Simulation summary

Within DFT (PBEsol), Ge1 Hf1 Ni1 (space group P6_3mc, no. 186) is found to have a volume per atom of 15.2 Å³/atom.
Within PBEsol+D3, ordered Sn0.5Ge0.5TeS (space group C2, no. 5) is found to have a volume per atom of 29.4 Å³/atom.
Within SevenNet-0 (machine-learned potential), ordered Mg0.75Cd0.25B2 (space group P6/mmm, no. 191) is found to have a volume per atom of 10.1 Å³/atom.
Within PET-MAD-S 1.6 (machine-learned potential), Ca1 In4 Ir1 (space group Pmma, no. 51) is found to have a volume per atom of 23.2 Å³/atom.
S4 Ta3 (space group P6_3/m, no. 176) was studied in DFT (PBEsol), where its volume per atom equals 18.6 Å³/atom.
TiVO4 (space group Pmc21) was studied in r2SCAN meta-GGA, where its volume per atom equals 16.0 Å³/atom.
Within SCAN+rVV10, ordered Mg0.75Zn0.25Se0.75Te0.25 (space group Pm, no. 6) is found to have a volume per atom of 26.6 Å³/atom.
Within r2SCAN meta-GGA, Bi3 C2 Sb1 Y8 (space group Amm2, no. 38) is found to have a volume per atom of 26.5 Å³/atom.
Within PET-OMat-S (machine-learned potential), Pd5 Ti1 Zr2 (space group I4/mmm, no. 139) is found to have a volume per atom of 17.2 Å³/atom.
Within r²SCAN+D3(BJ), NbW3S6Se2 (space group Amm2) is found to have a volume per atom of 18.9 Å³/atom.
Within DFT (PBEsol), Co2 Fe3 (space group P4/mmm, no. 123) is found to have a volume per atom of 11.0 Å³/atom.
Within DFT-LDA, O1 Po2 S3 (space group Pn-3m, no. 224) is found to have a volume per atom of 21.7 Å³/atom.